{"formula": "In5N2P3", "sg": "Cm", "case": "Ru substituting for In (site 4 of 5), 1 in 15", "xc": "DFT-PBEsol", "substitutional energy [eV]": 0.19}